First-principles data

Ce2 Ni2 Si2 Y1 (R-3m, no. 166) by DFT (r2SCAN) → net magnetic moment 0.2 μB/atom